Compound & System & Theory & Remark & Si Bader charge (ground state) [e] & Bader charge on core-ionised Si, counting the hole's positive charge [e] & Increase in the adsorbate's Bader electron population with the core hole (an overestimate of the charge transfer) \\
\hline
am-HfO2 with a surface F concentration of 6.7 at./nm² & Si atom (bonded to 4 F, and to O of the surface) of intact adsorbed SiF4, coverage = 0.84/nm2 & r²SCAN on r²SCAN+rVV10 geometries & one small patch, and a learned potential made the glass; the surface is metastable, as it has a lower form; a bond of the surface opens & 3.26 & 3.52 & 0.34 \\